First-principles data

| crystal | space group | functional | dNN(Os–Si) [Å] | dNN(Os–Ge) [Å] | dNN(La–Si) [Å] |
|---|---|---|---|---|---|
| LaOsGeSi | P21/m | DFT-r2SCAN | 2.39 | 2.46 | 3.02 |